Within LAK ΔSCF on r2SCAN geometries, the mean line of the regular O atoms 3 to 5.5 Å from the metal in the amorphous SiO2 in a stack of MIM capacitor with TiN(001) electrodes, amorphous HfO₂ and amorphous SiO₂ dielectrics and 1.7 added O per nm² (remark: one small model of the interface; the oxide's binding energies are probably too high) is found to have a core-level O 1s binding energy (from the Fermi level, calibrated to one measured line) of 532.76 eV. The (110) APB in zinc telluride (ZnTe) in F4̄3m (translated parallel to the fault from the ideal position, 10×10²⁰ valence-band holes per cm³) was studied in DFT (r2SCAN) (remark: not checked against measurements), where its fault energy equals 978 mJ/m². Within DFT (r2SCAN), an O atom (bonded to 3 In and 1 Zn; 3.18 Å from the defect) at an O vacancy (charge 0; the missing O was bonded to 3 In; nearest metals In at 1.8 Å, In at 1.9 Å, In at 2.3 Å, Ga at 3.2 Å and Zn at 3.6 Å) in InGaZnO₄ (amorphous, low density, 4.75 g/cm³) (remark: not checked against measurements; a learned potential made the glass; with the core hole its sign may differ) is found to have an initial-state O 1s binding-energy shift (relative to its element's mean in the defect-free film) of 0.07 eV and an initial-state O 1s binding-energy shift (relative to the same atom without the defect) of -0.04 eV. Within scalar-relativistic ωB97M-V, a pair of neutral Ti and Cr atoms in vacuum (lowest electronic state found, relative to the separated-atom limit) (remark: not checked against measurements) is found to have an interaction energy (1.8 Å apart) of 0.332 eV. Within ωB97M-V//ωB97X-D3(BJ), gaseous Ru(PhEt)(dmbd) (name: (2,3-dimethylbutadiene)(ethylbenzene)ruthenium) (remark: the ion is at best metastable) is found to have a C 2p share of the extra electron's orbital in the relaxed anion of 76 %, a Ru 4d share of the extra electron's orbital in the relaxed anion of 13 %, a share of the extra electron's orbital in the relaxed anion that lies outside the free atoms' occupied shells of 6 % and a root-mean-square radius of the extra electron's orbital in the relaxed anion of 2.3 Å. Within r2SCAN on HSE06 geometries, B substituting for Ga in gallium(III) nitride (GaN) (charge +1, spin 1/2, about C3v symmetry, nucleus: N with 4 Ga at 1.94 to 1.95 Å, 2.98 Å from the atom with the most spin, mean of 3 alike) is found to have a quadrupole coupling eQVzz/h of ¹⁴N of 0.23 MHz and a net spin on the atom (in its Voronoi cell) of 0.049 electrons. The reaction PH3 → PH2* + H* (with the H going to the surface's N or O, opening one of the surface's Si-N bonds) on amorphous Si₂N₂O substrate exposing 1.7 NH₂, 3.4 OH and 3.4 NH sites per square nanometer (in-plane cell area 1.18 nm²) was studied in r2SCAN+rVV10 (remark: one patch of a glass that a learned potential made; the slab has a lower form), where its Bader charge of the reacting Si atom at the transition state equals 3.23 e, its Bader charge of the reacting N atom at the transition state equals -1.70 e, its Bader charge of the reacting P atom at the transition state equals 0.44 e and its Bader charge of the reacting H atom at the transition state equals 0.44 e. Within transition-state theory on r2SCAN+rVV10, the reaction Si-Si + HF → Si-F + H-Si of one molecule with one Si-Si bond in hydrogenated amorphous Si network (H₁₂Si₁₀₈) in which 10% of the atoms are H (at one 2.43 Å bond picked for a low product, with the attacked Si bonded to 4 Si, and the leaving Si to 4 Si at angles of 62°, 91° and 119° to the bond) (remark: not checked against measurements; a learned potential made the glass; other bonds change too; the highest of 2 saddles; no tunnelling or back reaction) is found to have a log10 of the prefactor in s⁻¹ (including the zero-point term, 25 °C) of 14.1, a log10 of the rate constant in s⁻¹ (once the molecule is beside the bond, 400 °C) of 11.1, a log10 of the prefactor in s⁻¹ (including the zero-point term, 400 °C) of 13.2, a log10 of the rate constant in s⁻¹ (once the molecule is beside the bond, 900 °C) of 11.8 and a log10 of the prefactor in s⁻¹ (including the zero-point term, 900 °C) of 13.0. the decomposition of Mo(C₆H₆)₂(g) into Mo(s) and 2 C₆H₆(g) was studied in RPBE//rev-vdW-DF2 (remark: this method missed its lab check, putting depositions too far uphill), where its electronic reaction energy equals -1.85 eV, its reaction free energy with each gas at 1 bar (200 °C) equals -2.63 eV, its reaction free energy with each gas at 1 bar (300 °C) equals -2.79 eV and its reaction free energy with each gas at 1 bar (400 °C) equals -2.95 eV. Ga2 Li1 Ru1 in Fm3̄m ((001) surface orientation, [110] transport direction, no grain boundaries, purely diffuse surface scattering) was studied in r2SCAN + a Boltzmann size-effect model (remark: not checked against measurements; its bulk resistivity comes from a calculation that missed its lab check), where its square-wire resistivity at 295 K (5 nm wide) equals 39.7 μΩ cm, its square-wire resistivity at 295 K (10 nm wide) equals 31.1 μΩ cm and its square-wire resistivity at 295 K (20 nm wide) equals 27.0 μΩ cm. dissociation of adsorbed CO₂ into adsorbed CO and an adsorbed O atom on Si-terminated PtSi(011) (axes b < a < c) was studied in harmonic transition-state theory on RPBE//rev-vdW-DF2 (remark: the surface itself rearranges), where its log10 of the backward rate constant in s⁻¹ (300 °C, per site at unit coverages) equals 12.1. Within r2SCAN ΔSCF on r2SCAN+rVV10 geometries, a surface Cu atom (bonded to 9 Cu, and to Cl of the adsorbate; 0.1 Å above the adsorbate-free surface's top heavy atom; one of 3 alike) beside the adsorbed product of the step MoO2Cl2 → MoO2Cl* + Cl* on adsorbate-free Cu (111) facet (θ = 1.14 nm⁻²) (remark: its lab check passed, but had no case like this; the product may have lower forms) is found to have a core-level Cu 2p3/2 binding energy (from the Fermi level, calibrated to one measured line) of 932.57 eV, a core-level Cu 2p3/2 binding-energy shift (relative to the substrate's own line) of -0.23 eV, an initial-state part of the Cu 2p3/2 shift (relative to the substrate's own line) of -0.34 eV and a final-state (screening) part of the Cu 2p3/2 shift (relative to the substrate's own line) of 0.11 eV. Within DFT (r2SCAN), ZrO₂ (polar orthorhombic, No. 29) doped with Sc and Nb on 12.5% and 12.5% of the cation sites respectively (zero stress, single Zr₂₄Sc₄Nb₄O₆₄ SQS, single domain, axis 1 ∥ long axis, axis 3 ∥ P (fluorite reference)) (remark: not checked against measurements) is found to have an elastic constant C11 of 306 GPa, an elastic constant C22 of 369 GPa, an elastic constant C33 of 367 GPa, an elastic constant C23 of 116 GPa, an elastic constant C13 of 81 GPa and an elastic constant C12 of 111 GPa. WOF4 adsorbed on Si-terminated tetragonal WSi2(112) was studied in detailed balance with unit sticking on optB88-vdW//rev-vdW-DF2 (remark: the same calculation in rev-vdW-DF2 missed its lab check on binding energies), where its log10 of the desorption rate constant in s⁻¹ (200 °C) equals 9.4, its log10 of the desorption rate constant in s⁻¹ (300 °C) equals 10.5 and its log10 of the desorption rate constant in s⁻¹ (400 °C) equals 11.3. Within DFT (PBEsol), polar orthorhombic (Pca21) Hf0.5Zr0.5O2 with Cd on 9.38% of the cation sites and compensating vacancies on 4.69% of the O sites (stress-free, one quasi-random Zr15Hf14Cd3O61 cell, uniform polarization reversal with oxygen crossing the cation planes, through Pbcm) (remark: the same calculation in r2SCAN+rVV10 missed its lab check; the polar phase is strongly distorted; a more distorted form of the stress-free polar phase is lower; real films switch at far lower fields) is found to have an intrinsic coercive field from the path's steepest slope (forward) of 19.0 MV/cm and an intrinsic coercive field from the path's steepest slope (backward) of 23.2 MV/cm. Mg at the Cu(111)/TaN(0001) coincidence interface with Ta-terminated WC-type TaN (solute at an Cu site, 1.1 Å from the interface plane, 0.66 nm² of interface per solute atom, matching 4:3 surface unit cells, rotated 30°, TaN at -0.6% and -0.6% strain) was studied in DFT (r2SCAN) (remark: not checked against measurements; an idealized interface, with no sites tried inside the TaN), where its segregation energy from a substitutional site in bulk Cu (negative if bound) equals 0.20 eV. An Al atom (bonded to 5 O at 1.82 to 1.97 Å; 1.6 Å from the defect's centre; 0.1 Å into the amorphous HfO2 from the interface) at an O vacancy (charge +1; spin moment 1 μB; 1.7 Å into the amorphous HfO2 from the interface) in a stack of a-HfO₂/a-Al₂O₃ stack was studied in HSE06 ΔSCF (remark: atoms' shifts narrowly missed their lab check; one small model of the interface; the mean of any spin-split line; includes a wider rearrangement of the stack; the carrier is trapped on other atoms nearby; the frozen core made Al's shifts 12% off in test molecules), where its core-level Al 2p binding-energy shift (relative to the same atom without the defect) equals -0.09 eV. Et2S adsorbed on α-cristobalite SiO2(101) with 4.9 single silanols per nm² (intact molecule, surface coverage 0.61 nm^-2) was studied in HSE06-D3//r2SCAN+rVV10 (remark: the same calculation in r2SCAN+rVV10 missed its lab check), where its adsorption energy (negative if bound) equals -0.82 eV. The reaction C4H9S* → C4H8 + SH* at a full inhibitor layer of butanethiol (bound by BuSH + NH2* → C4H9S* + NH3; 3.4 per nm²) on Si(100)-(2×1), with one NH2 and one H on each dimer, and every NH2 on the same side of the row (1.18 nm² cell) was studied in r2SCAN+rVV10, where its length of the new H-S bond in the product equals 1.36 Å. Within RPBE//rev-vdW-DF2, the surface step WCl₅* + Al* → WCl₄* + AlCl* on the (110) face of tungsten (remark: this method puts whole depositions too far uphill) is found to have a reaction energy (each species adsorbed separately) of -0.99 eV. An O atom (neighbours Zn at 1.95 Å (which has 4 O), Zn at 2.04 Å (4 O), In at 2.05 Å (5 O), In at 2.14 Å (6 O)) in amorphous phase of In-Ga-Zn-O with 1:1:2 cation stoichiometry (defect-free, melt-quenched sample 1) was studied in HSE06 ΔSCF on r2SCAN geometries (remark: not checked against measurements; a learned potential made the glass), where its core-level O 1s binding-energy shift (relative to its element's mean in the defect-free film) equals -0.31 eV. Within DFT (r2SCAN), P21/m AuAl(010) with a flat, clean surface (primitive surface cell, cell with β = 92°) (remark: not checked against measurements) is found to have a fraction of electrons reflected into another band of 0.17. Within PBEsol on HSE06 geometries, a Si vacancy (charge 0; 1.8 Å into the Si from the interface; nearest its centre are O at 1.2 Å, Si at 2.2 Å and Si at 2.3 Å) in a stack of Si₄O₅N₂ on (001) silicon (remark: atoms' shifts narrowly missed their lab check; one small model of the interface; atoms move off their sites) is found to have an initial-state Si 2p binding-energy shift caused by the defect (one atom 3.7 Å from the defect's centre, the lower in value of 2 sorts there) of 0.11 eV, an initial-state Si 2p binding-energy shift caused by the defect (one atom 3.7 Å from the defect's centre, the higher in value of 2 sorts there) of 0.51 eV, an initial-state O 1s binding-energy shift caused by the defect (one atom 3.7 Å from the defect's centre) of -0.20 eV, an initial-state O 1s binding-energy shift caused by the defect (one atom 3.8 Å from the defect's centre) of 0.54 eV, an initial-state Si 2p binding-energy shift caused by the defect (one atom 3.9 Å from the defect's centre, the 3rd highest in value of 3 sorts there) of -0.32 eV and an initial-state Si 2p binding-energy shift caused by the defect (one atom 3.9 Å from the defect's centre, the 2nd highest in value of 3 sorts there) of -0.22 eV. An In atom (neighbours O at 2.09, 2.13, 2.14, 2.15 and 2.24 Å; nearest metal Ga at 2.98 Å; 2.21 Å from the defect) at an O vacancy (charge +1; the missing O was bonded to 1 In and 2 Ga; nearest metals Ga at 1.7 Å, Ga at 2.2 Å, In at 2.2 Å, In at 3.2 Å and Ga at 3.2 Å) in amorphous In-Ga-O with In:Ga = 3:1 was studied in DFT (r2SCAN) (remark: a learned potential made the glass; this form is never the stable one in HSE06), where its net s spin on the atom (in its PAW sphere) equals 0.010 electrons, its net p spin on the atom (in its PAW sphere) equals 0.020 electrons and its net d spin on the atom (in its PAW sphere) equals 0.016 electrons.